Crystal; Symmetry; System; Theory; Remark; Result
ZnO (zinc(II) oxide); -; Pt_Zn defect, M_tot = 0 μ_B at q = 0, M_tot = 1 μ_B at q = -1, metastable state at q = 0; DD-r2SCAN; "a lower electronic state was found; such values missed their lab check"; "vertical photoionization energy (electron release from charge -1) 1.67 eV; vertical emission energy if radiative (hole capture at charge -1) 1.68 eV"
cubic Mo3Si (trimolybdenum silicide); Pm-3n, #223; interstitial iron diffusion; PBEsol on r2SCAN geometries; not checked against measurements; "migration barrier (in all three dimensions) 0.96 eV; solution energy at the highest saddle (against bulk Fe) 5.59 eV"
adsorbate-free Cu (111) facet; -; "C atom (in C11H10Co2O5; bonded to 2 C and 2 Co) of the adsorbed product of the step CCTBA → CO* + C11H10Co2O5* (CCTBA dissociates at its Co-C bond), at a coverage of 1.14/nm²"; r2SCAN ΔSCF on r2SCAN+rVV10 geometries; "its lab check passed, but had no case like this; the product may have lower forms"; core-level C 1s binding energy (from the Fermi level, calibrated to one measured line) 283.91 eV
non-crystalline In-Ga oxide of metal composition In:Ga = 1:1; -; "In atom (bonded to 5 O; 3.99 Å from the defect) at an O vacancy holding two H (charge +2; as one H on metal and a hydroxyl; the missing O was bonded to 3 Ga; nearest metals Ga at 1.9 Å, Ga at 2.0 Å, Ga at 2.4 Å, In at 3.3 Å and Ga at 3.3 Å)"; DFT (r2SCAN); "not checked against measurements; a learned potential made the glass; without the cell's charged background, about 0.2 eV higher per unit of positive charge; with the core hole its sign may differ"; "initial-state In 1s binding-energy shift (relative to its element's mean in the defect-free film) -0.13 eV; initial-state In 1s binding-energy shift (relative to the same atom without the defect) 0.03 eV"
H-covered Ge(110); -; "reaction SiH3CH3(g) + H* → SiH2CH3* + H2(g) (exchange with a surface group; the two bonds swap partners) at a surface Ge atom, in-plane supercell area 1.36 nm²"; RPBE//r2SCAN+rVV10; not checked against measurements; "activation barrier (from the adsorbed state) 2.37 eV; transition-state energy (relative to the separated reactants) 2.48 eV; reverse barrier (from the adsorbed products) 2.37 eV; overall barrier (largest rise from any state to a later one, desorption included) 2.48 eV"
gas-phase reaction W(CH3)6 + HCOOH → W(HCOO)(CH3)5 + CH4; -; -; PBE0-D3(BJ)//ωB97X-D3(BJ); the same calculation in ωB97M-V missed its lab check on activation energies; activation enthalpy at 298 K (from separated reactants, singlet path) 13.8 kJ/mol
non-crystalline In-Zn oxide of metal composition In:Zn = 1:5; -; "O atom (bonded to 2 In and 3 Zn; 2.96 Å from the defect) at interstitial H (charge -1; as H on metal; nearest metals In at 1.8 Å, Zn at 2.7 Å, In at 2.8 Å, Zn at 2.9 Å and Zn at 2.9 Å)"; DFT (r2SCAN); "not checked against measurements; a learned potential made the glass; usually not the lowest form at this charge; includes a lasting rearrangement of the glass; without the cell's charged background, about 0.2 eV higher per unit of positive charge; with the core hole its sign may differ"; "initial-state O 1s binding-energy shift (relative to its element's mean in the defect-free film) 0.16 eV; initial-state O 1s binding-energy shift (relative to the same atom without the defect) -0.15 eV"
an extra Ru atom in amorphous Sc2O3; -; charge 0, mean over cells; HSE06 on r2SCAN geometries; "not checked against measurements; a learned potential made the glass"; barrier to migrate 10 Å from its lowest site 2.35 eV
cubic ZnTe (zinc telluride); F-43m, #216; pure shear stress on the (111) plane in the [-1-12] direction; DFT (r2SCAN); -; "strain normal to the plane (at 21% shear strain) 1.4 %; strain normal to the plane (at 24.5% shear strain) 2.1 %; strain normal to the plane (at 28% shear strain) 2.9 %; strain normal to the plane (at 31.5% shear strain) 4.0 %; strain normal to the plane (at 33.2% shear strain) 4.6 %; strain normal to the plane (at 35% shear strain) 5.8 %"
splitting of Ir(CH2CHCH2)(CO)3* into Ir(CH2CHCH2)(CO)2* and CO* on the (111) face of iridium with preadsorbed oxygen at 7.4 × 10¹⁴ cm⁻²; -; slab cell with a surface area of 1.61 nm²; optB88-vdW//rev-vdW-DF2; "the same calculation in rev-vdW-DF2 missed its lab check on clean surfaces' barriers; a ligand is bound by another atom than usual; an adsorbed state may be short-lived"; activation barrier from the adsorbed reactant 0.05 eV
amorphous In-Ga-Zn-O (In:Ga:Zn = 2:1:2); -; "O atom (bonded to 1 In and 3 Zn; 3.34 Å from the defect) at an O vacancy holding two H (charge +2; as one H on metal and a hydroxyl; the missing O was bonded to 3 In and 1 Zn; nearest metals Zn at 1.9 Å, In at 2.1 Å, In at 2.2 Å, Ga at 3.7 Å and In at 3.8 Å)"; DFT (r2SCAN); "such values missed their lab check; a learned potential made the glass"; "quadrupole coupling C_Q of ¹⁷O 2.76 MHz; field-gradient asymmetry η 0.80"
tetragonal STO; I4/mcm, #140; Ir_Ti defect, charge 0, spin 1/2, about C1 symmetry, nucleus: O with 1 Ti at 1.94 Å, 1 Ir at 1.97 Å and 2 Sr at 2.67 to 2.70 Å, 1.97 Å from the atom with the most spin, mean of 2 alike; DD-PBE0 on HSE06 geometries; some of the distortion may be the host's own; "isotropic ¹⁷O hyperfine coupling a -3.16 MHz; axial ¹⁷O hyperfine coupling b (A∥ = a + 2b) -11.4 MHz; quadrupole coupling eQVzz/h of ¹⁷O -4.73 MHz; net spin on the atom (in its Voronoi cell) 0.073 electrons"
F/InP(110) with 2.7 F atoms nm⁻² adsorbed on the originally clean surface; -; 1.47 nm² slab cell; r2SCAN+rVV10; "a rebuilt layer, which a real surface needn't reach; from a provisional projection"; "mean F-In ICOHP (added F bonded to 1 In) -5.41 eV; mean F-In bond order ICOBI (added F bonded to 1 In) 0.62"
Si(100)-(2×1), with one F on each dimer atom; -; etch step CF3(g) → CF3 (on the site's neighbour Si), with none of the surface's bonds parted (the first reaction of CF3• near the Si-Si back bond of (*Si)2(*SiF)SiF), 1.18 nm² cell; HSE06-D3(BJ)//r2SCAN+rVV10 with a CCSD(T) cluster correction; "this method missed its lab check on barriers; another bond may react more easily; semilocal DFT tends to lower or remove radicals' barriers"; "activation barrier (from the adsorbed state) 0.56 eV; transition-state energy (relative to the separated reactants) 0.38 eV; reverse barrier 0.33 eV; overall barrier (largest rise from any state to a later one) 0.56 eV"
GaN; P63mc; In on Ga's site at the perfect basal screw dislocation, Burgers vector 1/3⟨11-20⟩, line along ⟨11-20⟩, core structure: shuffle set, in the middle of a six-membered ring, one defect per 12.7 Å of line; DFT (r2SCAN); -; "distance from In to its nearest atom (at the core, charge 0) 2.14 Å; Löwdin charge of In (at the core, charge 0) 1.03 e; distance of its best site from the core's centre (charge 0) 1.3 Å; excess Voronoi volume of its best site in the clean core (charge 0) 2.1 %"
MgO (magnesia); -; B_Mg-V_O, charge state +1; DFT (r2SCAN); -; "Bader charge of O (mean over 2 atoms 2.0 Å from the defect's centre) -1.68 e; Bader charge of Mg (mean over 2 atoms 2.1 Å from the defect's centre) 1.65 e; Bader charge of Mg (mean over 2 atoms 2.5 Å from the defect's centre) 1.66 e; Bader charge of O (one atom 2.7 Å from the defect's centre) -1.66 e; Bader charge of O (mean over 2 atoms 2.9 Å from the defect's centre) -1.63 e; Bader charge of Mg (one atom 3.0 Å from the defect's centre) 1.65 e"